Calculated properties

reaction Ru(CH2CHCH2)(CH2CHCH)(cod)* → Ru(CH2CHCH2)(cod)* + CH2CHCH* on Ru(0001), cod: 1,5-cyclooctadiene
functional: rev-vdW-DF2
remark: this method missed its lab check
activation barrier from the adsorbed reactant: 0.71 eV

CHOH* → CH* + OH* on Mo(321)
functional: optB88-vdW//rev-vdW-DF2
remark: the same calculation in rev-vdW-DF2 missed its lab check
activation barrier from the adsorbed reactant: 0.24 eV

Rh(C2H4)2(acac)* → Rh(C2H4)2* + acac* on Rh(211), acac: acetylacetonate
functional: optB88-vdW//rev-vdW-DF2
remark: the same calculation in rev-vdW-DF2 missed its lab check
activation barrier from the adsorbed reactant: 0.37 eV
energy of the transition state relative to the gas-phase reactant: -2.39 eV